First-principles data

chalcopyrite CuGaS2 in I-42d, No. 122, temperature: 300 by PET-OMat, anharmonic (SCPH), on a structure that the potential relaxed and DFT didn't => MLIP-based SCPH anharmonicity σ at T = 300 K excluding zero-point fluctuations 0.26